Compound; Symmetry; Method; Remark; Result
BaSrCaFeO5; Imm2; PET-OMat-S (machine-learned potential); without LO-TO splitting; top zone-centre optical mode 558 cm⁻¹
YSeF (yttrium selenide fluoride); P63mc; DFT (PBEsol); -; "elastic stiffness constant C13 45.84 GPa; elastic stiffness constant C33 148.7 GPa; elastic stiffness constant C44 18.09 GPa; Poisson's ratio from the Hill-averaged bulk and shear moduli 0.333; polycrystalline longitudinal sound velocity 4.722 km s⁻¹; speed of sound (shear waves, polycrystal) 2.364 km s⁻¹"